DFT results

Q: What does r2SCAN give for MnCo4Ge6 [I-42m]?
A: The density is 7.61 g/cm³, the energy above competing phases is 66 meV/atom, the cohesive energy is 4.20 eV/atom and the states at Fermi level is 0.28 per eV per atom.

Task: estimate the r²SCAN+rVV10 result for Ca₆HfSe₈ [Fm-3m, no. 225].
Answer: density 4.34 g/cm³, energy above competing phases 12 meV/atom and cohesive energy 4.94 eV/atom

Task: estimate the PBEsol result for VNiGa [P6₃/mmc, no. 194].
Answer: volume 12.4 Å³/atom

Task: estimate the r2SCAN result for Fe₂Cd [Fd-3m, no. 227].
Answer: density 8.40 g/cm³, energy above competing phases 249 meV/atom, cohesive energy 3.22 eV/atom and states at Fermi level 0.71 per eV per atom